First-principles data

Compound, Symmetry, Case, Functional, Remark, Result
gallium(III) nitride (GaN), -, "point defect Ga(N), charge +2, spin 1, about C3v symmetry, nucleus: Ga with 4 Ga at 2.37 to 2.59 Å, part of the defect and with the most spin", HSE06, -, ⁶⁹Ga quadrupolar coupling constant CQ 97.4 MHz; quadrupole asymmetry parameter 0.00; local spin population from Voronoi analysis 0.749 electrons; s-projected spin magnetization within the atom's PAW sphere -0.006 electrons; PAW-sphere p spin population of the atom 0.515 electrons; atomic d spin population ρd (PAW sphere) 0.007 electrons
IGZO (InGaZnO4), P2/m, "V(Zn)-Al(Zn), Ga and Zn ordered in rows, charge 0, spin 1/2, about C1 symmetry, nucleus: Ga with 5 O at 1.87 to 2.17 Å, 1.9 Å from the atom with the most spin", PBEsol on HSE06 geometries, this charge is never the stable one, ⁶⁹Ga quadrupolar coupling constant CQ -8.81 MHz; local spin population from Voronoi analysis -0.006 electrons
beta-gallium(III) oxide, -, "point defect Ga(i), charge +2, spin 1/2, about Cs symmetry, nucleus: Ga with 4 O at 1.82 to 2.13 Å and 1 Ga at 2.49 Å, part of the defect and with the most spin", HSE06, this charge is never the stable one, ⁶⁹Ga quadrupolar coupling constant CQ -17.9 MHz; quadrupole asymmetry parameter 0.60; local spin population from Voronoi analysis 0.288 electrons; s-projected spin magnetization within the atom's PAW sphere 0.112 electrons; PAW-sphere p spin population of the atom 0.099 electrons; atomic d spin population ρd (PAW sphere) 0.024 electrons